Computed values

Within HISS, a sheet of Ni5GaSe2 (I4/mmm) (2 layers) is found to have a computed electronic band gap of 0.00 eV.

a (010)-oriented TiMn2S4 surface (Cm, no. 8) (thickness t = 6.4 Å) was studied in DFT (LDA), where its magnetic moment per atom equals 0.77 μB/atom.

Within N12, neutral Al_Hf in Al8IrHf2 (P4/mmm, no. 123) (calculated in a cell of 33 atoms) is found to have a N(E) within ~0.4 eV of EF of 0.368 states/eV per atom.

Neutral Va_Mg in NiPdScMg (F-43m, no. 216) (calculated in a cell of 32 atoms) was studied in DFT (r2SCAN), where its N(E) within ~0.4 eV of EF equals 0.591 states/eV per atom.

a (110)-oriented rock salt tin arsenide surface (thickness t = 12.1 Å) was studied in PET-OMat-S (machine-learned potential), where its E_surf equals 0.39 J m-2.

Within DFT (r2SCAN), neutral Va_Nb (site 3 of 4) in Nb7TaN5 (Amm2, no. 38) (26-atom host supercell, chemical potentials taken from the elemental phases) is found to have an E_form of 1.91 eV.

Within r2SCAN+D3(BJ), a nanosheet of RhTeBr (P3m1, no. 156) (1L nanosheet) (remark: doubtful) is found to have an ionisation energy of 5.62 eV.

NbTaTi2Se8 (Cm, no. 8) was studied in DFT (LDA), where its N(E) within ~0.4 eV of EF equals 0.447 states/eV per atom.

a (10-10)-oriented Ti6BP2 surface (P-62m, no. 189) (thickness t = 22.6 Å) was studied in r2SCAN-L, where its N(E) within ~0.2 eV of EF equals 0.693 states/eV per atom.

Within DFT (r2SCAN), a (100)-oriented Ga2PdIrSr surface (P4/nmm, no. 129) (thickness t = 6.5 Å) is found to have an electron work function of 3.79 eV.

Within optB88-vdW, a (010)-oriented In2Te surface (C2/m, no. 12) (thickness t = 10.9 Å) (remark: doubtful: it includes the strain energy of another functional's geometry) is found to have an E_surf of 0.36 J m-2.

Within DFT-PBEsol, a (110)-oriented Rh5Fe4Mg surface (P4/mmm, no. 123) (thickness t = 8.4 Å) is found to have an E_surf of 2.15 J m-2.

Te substituting for S (site 2 of 5) in ZrSn2S5Se (Cm) (1 in 15) was studied in HSE06+D3(BJ), where its computed maximum gap around the Fermi energy equals 1.175 eV and its computed HOMO-LUMO energy gap ΔEHL equals 1.175 eV.

Within DFT-PBEsol, a (110)-oriented Au8Pd surface (I4/mmm, no. 139) (thickness t = 6.1 Å) (remark: doubtful) is found to have a N(E) within ~0.2 eV of EF of 0.340 states/eV per atom.

Within DFT-PBEsol, a (11-20)-oriented surface of barium titanium selenide (BaTiSe3) (P3m1, no. 156) (thickness t = 4.5 Å) is found to have an average nearest-neighbour interatomic distance of 2.505 Å, a film thickness measured between the outermost atomic centers of 5.018 Å and a minimum interatomic distance of 2.285 Å.

Mg3ZnSe4 (I-42m) was studied in hybrid DFT (HSE06), where its hole effective mass (harmonic mean over directions) equals 0.467 m_0.

Within HSE12s, IrCoZn6 (Pmm2) is found to have a N(E) within ~0.4 eV of EF of 0.322 states/eV per atom.

B2 ScAg (Pm-3m) was studied in DFT-PBEsol, where its N(E) within ~0.2 eV of EF equals 0.859 states/eV per atom and its mean carrier speed at the Fermi energy equals 4.347 10⁵ m/s.

N_O (site 2 of 7) in CoBaP2O7 (P-1, no. 2) (x_N = 7.14%) was studied in B3PW91, where its computed maximum gap around the Fermi energy equals 2.848 eV, its computed HOMO-LUMO energy gap ΔEHL equals 2.848 eV, its net spin magnetic moment per cell equals 7 μ_B and its maximum spin magnetic moment on a single atom equals 2.937 μ_B.

a (010)-oriented Pt2ScSi surface (Cmcm, no. 63) (thickness t = 4.9 Å) was studied in DFT (r2SCAN), where its electron work function equals 3.86 eV.

a (110)-oriented NH4At surface (P-43m, no. 215) (thickness t = 12.3 Å) was studied in r2SCAN+D3(BJ), where its ionisation energy equals 5.11 eV.

PdPtZr6 (Pm-3, no. 200) was studied in hybrid DFT (HSE06), where its N(E) within ~0.4 eV of EF equals 0.807 states/eV per atom.

Within DFT (r2SCAN), Zn_In in In3Au2PtSc3 (P31m, no. 157) (site fraction 1/9) is found to have an a-axis lattice constant of 7.576 Å, a cell parameter along the c axis of 3.584 Å, a mean dopant–neighbour distance over the 4 closest atoms of 2.674 Å and a volume change per atom of -1.050 %.

ScCaSe2 (R-3m, no. 166) was studied in MACE-MPA-0 (machine-learned potential), where its volume equals 23.1 Å³ per atom.